Simulation summary

Formula & Symmetry & Functional & Static ε$_{r}$ \\
\hline
Ga$_{7}$S$_{10}$ & R32, no. 155 & r²SCAN & 8.5 \\
Cs3TiF7 & P4/mbm & r²SCAN & 10.2 \\
Mg$_{3}$Ga$_{2}$S$_{6}$ & R3, no. 146 & r²SCAN & 7.5 \\
Sb$_{2}$O$_{2}$(SO$_{4}$) & P2$_{1}$2$_{1}$2, no. 18 & r²SCAN and r²SCAN+rVV10 & 15.0 \\